First-principles data

Compound  Space group  System  experiment  Method  Remark  Result
AgPtRu₂  P3m1, no. 156  -  -  PBE  -  electronic density of states near the Fermi level (within about 0.4 eV) 0.708 states/eV per atom
Hf₂NbO₈Ti  Cmmm, no. 65  (001) in-plane biaxial strain of +2.4%  -  WC  doubtful  electronic density of states near the Fermi level (within about 0.4 eV) 0.298 states/eV per atom; spin polarisation near the Fermi level 48.64 %
WZrS4  P-3m1  -  -  r2SCAN+D3(BJ)  -  electronic density of states near the Fermi level (within about 0.4 eV) 0.126 states/eV per atom
Ce  Fm-3m  started as fcc  -  PBEsol  doubtful  electronic density of states near the Fermi level (within about 0.4 eV) 2.987 states/eV per atom
VSn3S6Se2  P2/m  +0.8% biaxial strain in the (001) plane  -  LDA  -  electronic density of states near the Fermi level (within about 0.4 eV) 0.384 states/eV per atom; spin polarisation near the Fermi level 40.21 %; largest local magnetic moment (spin contribution) 0.838 μ_B
TaP4  P4/mmm  -  -  r2SCAN  doubtful  electronic density of states near the Fermi level (within about 0.4 eV) 0.338 states/eV per atom
Mo₃S₄Te₄W  Pm, no. 6  (001) in-plane biaxial strain of +1%  -  PBE+D3(BJ)  -  electronic density of states near the Fermi level (within about 0.4 eV) 0.357 states/eV per atom; energy relative to the unstrained structure 2.415 meV/atom; ⟨σ_∥⟩ (tension positive) 1.889 GPa
Mo₂S₈SnTi  C2/m, no. 12  (001) in-plane biaxial strain of -0.8%  -  GFN1-xTB (tight binding)  -  electronic density of states near the Fermi level (within about 0.4 eV) 0.655 states/eV per atom; energy relative to the unstrained structure 0.428 meV/atom; ⟨σ_∥⟩ (tension positive) -0.592 GPa
B₄CoFeNi₂  Pmm2, no. 25  ordered Pmm2 structure with 40% unlike-atom pairs  -  PBE  -  electronic density of states near the Fermi level (within about 0.4 eV) 0.449 states/eV per atom; spin polarisation near the Fermi level -3.41 %; largest local magnetic moment (spin contribution) 1.150 μ_B; total energy minus that of the Pmm2 configuration in which 60% of pairs are unlike -1.632 meV/atom
O₃TlV  R3m, no. 160  fixed TlNiO₃ cell  -  PBE  -  electronic density of states near the Fermi level (within about 0.4 eV) 0.386 states/eV per atom
Re2S3Se  P-3m1  -  -  PBE+D3(BJ)  -  electronic density of states near the Fermi level (within about 0.4 eV) 0.737 states/eV per atom
N₃Nb₂Ta  P2₁/m, no. 11  -  -  WC  -  electronic density of states near the Fermi level (within about 0.4 eV) 0.412 states/eV per atom
ordered PtGe₀.₂₅Si₀.₇₅  Pmn2₁, no. 31  (010) in-plane biaxial strain of +3.6%  -  revPBE  -  electronic density of states near the Fermi level (within about 0.4 eV) 0.262 states/eV per atom
α-IrNa₂O₃  -  +2.4% [010] uniaxial strain  unstrained IrNa2O3 (C2/m): ordered moment = 0.22 μB (for Ir, zigzag order, neutron diffraction)  PBE  -  electronic density of states near the Fermi level (within about 0.4 eV) 0.459 states/eV per atom; spin polarisation near the Fermi level -41.99 %; largest local magnetic moment (spin contribution) 0.620 μ_B
In8WSSe6  P3m1  at 1.5 GPa  -  r2SCAN+rVV10  -  electronic density of states near the Fermi level (within about 0.4 eV) 0.235 states/eV per atom
MnMo₃  R-3m, no. 166  -  -  PBE  -  electronic density of states near the Fermi level (within about 0.4 eV) 1.063 states/eV per atom; largest local magnetic moment (spin contribution) 1.503 μ_B
TaMoS4  P-3m1  -  -  LDA  -  electronic density of states near the Fermi level (within about 0.4 eV) 0.321 states/eV per atom
Bi₄Co₆Li  P-6m2, no. 187  -  -  rSCAN  -  electronic density of states near the Fermi level (within about 0.4 eV) 0.717 states/eV per atom; spin polarisation near the Fermi level -43.81 %; largest local magnetic moment (spin contribution) 1.726 μ_B
alpha-AgF₂  -  -  -  LDA  -  electronic density of states near the Fermi level (within about 0.4 eV) 0.663 states/eV per atom
Mo₃S₆Se₂Ta  Pm, no. 6  -  -  PBE+D3(BJ)  doubtful  electronic density of states near the Fermi level (within about 0.4 eV) 0.251 states/eV per atom
Pt₂Se₈SnTa  P2/m, no. 10  -  -  LDA  -  electronic density of states near the Fermi level (within about 0.4 eV) 0.465 states/eV per atom
Pd2TeSe3  Pc  -4.5% biaxial strain in the (001) plane  -  optB86b-vdW  -  electronic density of states near the Fermi level (within about 0.4 eV) 0.392 states/eV per atom
MnNi  P4/mmm, no. 123  -  -  PBEsol  doubtful  electronic density of states near the Fermi level (within about 0.4 eV) 0.943 states/eV per atom
HfO₈Ta₃  P4/mmm, no. 123  -  -  PBE  doubtful  electronic density of states near the Fermi level (within about 0.4 eV) 0.749 states/eV per atom
Fe2TeO6  P42/mnm  spins ferromagnetic  Fe2TeO6 (tetragonal, P42/mnm): ordered moment = 4.2 μB (for Fe, neutron diffraction)  r2SCAN+rVV10  -  electronic density of states near the Fermi level (within about 0.4 eV) 0.286 states/eV per atom; spin polarisation near the Fermi level 30.55 %; largest local magnetic moment (spin contribution) 2.558 μ_B
Ag₃CuIn₈  C222, no. 21  -  -  r2SCAN  doubtful  electronic density of states near the Fermi level (within about 0.4 eV) 0.298 states/eV per atom
Hf₃S₈V  P2/m, no. 10  -  -  PBE+D3(BJ)  -  electronic density of states near the Fermi level (within about 0.4 eV) 0.291 states/eV per atom; spin polarisation near the Fermi level 76.58 %; largest local magnetic moment (spin contribution) 1.056 μ_B
MoSe₄Sn  P-3m1, no. 164  -  -  vdW-DF  -  electronic density of states near the Fermi level (within about 0.4 eV) 0.281 states/eV per atom
perovskite CdVO3  Pnma  -  -  PBEsol  -  electronic density of states near the Fermi level (within about 0.4 eV) 0.465 states/eV per atom; spin polarisation near the Fermi level 60.96 %; largest local magnetic moment (spin contribution) 0.878 μ_B; ΔE relative to Cmcm -9.87 meV/atom
BiGa₃GeTe₇  P3m1, no. 156  (0001) in-plane biaxial strain of +1.5%  -  r2SCAN+rVV10  doubtful: the average over energy may be far from the value at the Fermi level itself, and can even change the other way  electronic density of states near the Fermi level (within about 0.4 eV) 0.297 states/eV per atom
C14 Mn₂Sc  -  -  -  PBEsol  -  electronic density of states near the Fermi level (within about 0.4 eV) 1.146 states/eV per atom
HfZr7N8  I4/mmm  +2% uniaxial strain along [100], other dimensions held  -  PBE  -  electronic density of states near the Fermi level (within about 0.4 eV) 0.335 states/eV per atom; energy relative to the unstrained structure 7.711 meV/atom; uniaxial stress (tension positive) 9.890 GPa